Computed values

NbHf2AlO8 (I-4) by PBEsol -> softest optical mode frequency at q = 0 (negative if unstable) 94.93 cm-1
InAuAsI (P3m1) by PBE+D3(BJ) -> atomic volume 29 Å³ per atom
Ni5Fe2 (C2/m), biaxially strained by +1.5% in the (001) plane by revPBE -> theoretical band gap 0.0 eV
WTiSi4 (Amm2) by PET-MAD-S 1.6 (machine-learned potential) -> formation energy per atom -0.2 eV/atom
MnCoNi6 (P4/mmm) by LDA -> density of states within about 0.2 eV of the Fermi energy 2.211 states/eV per atom, spin polarization near the Fermi level -2.57 %, highest spin moment of any atom 2.765 Bohr magnetons
Al2CuPt (P4mm) by PBEsol -> formation energy per atom -0.4 eV/atom
InV2C (P6_3/mmc) by PBE -> crystallographic density Dx 7.067 g/cm^3, avg. NN distance rNN 2.259 Å, a 3.022 Å, c 13.59 Å, average of the 3 shortest interatomic distances from the V site 2.036 Å
TiSnS2Se2 (P3m1), biaxially strained by +1% in the (0001) plane by LDA -> softest optical mode frequency at q = 0 (negative if unstable) 31.48 cm-1
MnMgSSe (Pmm2) by PW91+U (remark: not the ground state) -> magnetization M 1.2 Bohr magnetons per atom
FeSbAs (Pmn2_1), biaxially strained by +1% in the (001) plane, cell otherwise fixed by PBE -> avg. NN distance rNN 2.446 Å, shortest Fe–X distance (X in the first shell) 2.389 Å, maximum first-shell bond length around iron 2.607 Å
AlGaAsSb (R3m), biaxially strained by +1% in the (0001) plane by PET-OMat-S (machine-learned potential) (remark: without LO-TO splitting) -> maximum zone-center phonon frequency (no LO-TO splitting) 343 cm-1
InScLa2O6 (P2_1/c), biaxially strained by -1.2% in the (001) plane by vdW-DF-C09 -> harmonic mean of the directional hole effective masses 1.166 m_e
Sn2Au (Fm-3m), with the lattice vectors of AuIn2 by PBEsol -> density of states within about 0.2 eV of the Fermi energy 0.498 states/eV per atom, average Fermi velocity 9.919 10⁵ m/s, C11 137.3 GPa, C12 91.87 GPa, C44 -4.87 GPa
AlB2As3 (P3m1) by rev-vdW-DF2 (remark: doubtful: the average over energy may be far from the value at the Fermi level itself, and can even change the other way) -> density of states within about 0.4 eV of the Fermi energy 0.229 states/eV per atom
ZrHfS4, 2D sheet, in-plane εxx = εyy = +3% by PBE -> EA 5.1 eV
Ga5In3TeSe7 (Cm) by HSE06@PBE -> theoretical band gap 1.1 eV
MoW3Si8 (Cmmm), biaxially strained by -0.5% in the (100) plane by PET-MAD-S 1.6 (machine-learned potential) -> atomic volume 13 Å³ per atom
WMo3S6Te2 (Imm2) by PET-OMAD-S+D3(BJ) (machine-learned potential) (remark: without LO-TO splitting) -> maximum zone-center phonon frequency (no LO-TO splitting) 443 cm-1
SiC3 (Imm2), ε_[100] = +3%, uniaxial by PBE+D3(BJ) (remark: doubtful) -> average electron effective mass 0.47 m_e
Zn2NiO3 (P-3m1) by HSEsol -> magnetization M 0.0 Bohr magnetons per atom
Zr2Se3Te (Cm), biaxially strained by -1% in the (100) plane by r2SCAN+D3(BJ) -> atomic volume 27 Å³ per atom
CoScO3 (P4mm), P = 3 GPa by WC (remark: doubtful) -> spin polarization near the Fermi level -47.43 %
Ba2ZrSnO6 (Fm-3m) by PBEsol (remark: doubtful) -> harmonic mean of the directional hole effective masses 1.181 m_e
Pt6GeSi2 (P-6), -1% uniaxial strain along [0001] by r2SCAN -> a 6.559 Å, c 3.581 Å, crystallographic density Dx 16.17 g/cm^3, avg. NN distance rNN 2.464 Å, shortest Ge–X distance (X in the first shell) 2.418 Å, maximum first-shell bond length around germanium 2.418 Å